Calculated properties

| Compound | Space group | System | Functional | Result | expt. |
|---|---|---|---|---|---|
| rhombohedral As2 Cu4 K1 | No. 166 | - | PW91 | average DOS within approximately ±0.2 eV of the Fermi level 0.298 states/eV per atom | - |
| rhombohedral Cu2 Ga1 Sr1 | No. 166 | -1% uniaxial strain along [0001] | WC | average DOS within approximately ±0.2 eV of the Fermi level 0.484 states/eV per atom; average vF 6.237 10⁵ m/s | - |
| cubic Si2 Ti1 | No. 225 | - | DFT (PBEsol) | average DOS within approximately ±0.2 eV of the Fermi level 1.075 states/eV per atom; average vF 3.515 10⁵ m/s; degree of spin polarisation around EF 16.76 %; largest on-site spin moment 0.271 μ_B | - |
| tetragonal Ca1 Fe1 O2 | No. 123 | - | DFT (PBEsol) | average DOS within approximately ±0.2 eV of the Fermi level 0.462 states/eV per atom; average vF 3.553 10⁵ m/s; degree of spin polarisation around EF -61.88 %; largest on-site spin moment 2.744 μ_B | - |
| orthorhombic Mg1 W1 | No. 65 | - | DFT (PBE) | average DOS within approximately ±0.2 eV of the Fermi level 0.550 states/eV per atom; average vF 5.152 10⁵ m/s | - |
| Hf3 Se8 Ta1 | - | sheet | DFT (PBE) | average DOS within approximately ±0.2 eV of the Fermi level 0.356 states/eV per atom | - |
| hexagonal C1 N2 Nb1 W2 | No. 187 | - | DFT-LDA | average DOS within approximately ±0.2 eV of the Fermi level 0.292 states/eV per atom | - |
| orthorhombic Fe1 La1 O3 | No. 74 | - | TPSS | average DOS within approximately ±0.2 eV of the Fermi level 0.513 states/eV per atom; degree of spin polarisation around EF -63.21 %; largest on-site spin moment 2.667 μ_B | Fe1 La1 O3 (Pnma): ordered moment = 4.6 μB (for Fe) |